First-principles data

rev-vdW-DF2 run on alpha-cristobalite SiO2 (101) surface carrying 4.9 × 10¹⁴ single silanols/cm², band of the O-H stretch of hydrogen-bonded OH bonded to Si (one mode per cell) at the reacting site before the step O-HfCl3* + H2Se → O-HfCl2(SeH)* + HCl (earlier: HfCl4 binds at O-H and loses Cl as HCl), A_cell = 1.6 nm² finished: d_avg of the bonds involved in the stretching mode = 0.981 angstrom
r2SCAN+rVV10 run on dimerized Si(100) slab (2×1 reconstruction, one terminal H per dimer atom), band of the C-C stretch of CH3 bonded to C (the lower in wavenumber of 2 such; 2 modes per cell) at the reacting site after the step Si-H* + Ir(acac)3 → Si-Ir(acac)2* + Hacac, A_cell = 1.2 nm² (remark: the product may have lower forms) finished: d_avg of the bonds involved in the stretching mode = 1.499 angstrom, longitudinal interatomic force constant (Cartesian IFC) of the bond = 19.4 eV/Å², fraction of the band's vibrational character from the assigned motion = 67 %
rev-vdW-DF2 run on β-Si3N4(0001) surface terminated with 6.0 NH2 and 6.0 NH per nm², band of the antisymmetric N-H stretch of NH2 bonded to Hf (one mode per cell) at the reacting site before the step N-Hf(NH2)(NMe2)2* + NH3 → N-Hf(NH2)2(NMe2)* + HNMe2 (earlier: Hf(NMe2)4 binds at N-H and loses NMe2 as HNMe2, then NH3 replaces the grafted group's NMe2 with NH2, releasing HNMe2), A_cell = 1.5 nm² finished: d_avg of the bonds involved in the stretching mode = 1.023 angstrom
r2SCAN+rVV10 run on pristine Ru(0001) slab, band of the antisymmetric C-H stretch of CH3 bonded to C (3 modes per cell) at the reacting site after the step AlMe2(OiPr) → AlMe(OiPr)* + Me*, A_cell = 1.0 nm² (remark: the product may have lower forms) finished: d_avg of the bonds involved in the stretching mode = 1.093 angstrom, longitudinal interatomic force constant (Cartesian IFC) of the bond = 29.9 eV/Å²